formula & space group & theory & shear modulus of elasticity [GPa] & E [GPa] \\
\hline
YAuO2 & R-3m & r²SCAN & 28 & 79 \\
Sr$_{4}$SiBi$_{4}$ & P-43n & r2SCAN+rVV10 & 20 & 51 \\